Computed values

DD-RSH-CAM gives Si-site Ga in beta-Si3N4 a nearest-neighbour Ga–N distance, charge state 0 of 1.85 angstrom, a distance of the Ga atom from the lattice site, charge 0 of 0.11 angstrom, a nearest-neighbour Ga–N distance, charge state -1 of 1.88 angstrom and a distance of the Ga atom from the lattice site, charge -1 of 0.04 angstrom.